Calculated properties

Compound, Method, Remark, n-type Schottky barrier height [eV], p-type Schottky barrier height [eV]
NaInSe2(10-11) covered by nickel(100), r2SCAN+rVV10 with HSE06 band edges, this method failed a lab check: a barrier's change between two metals on one substrate, 0.731, 1.05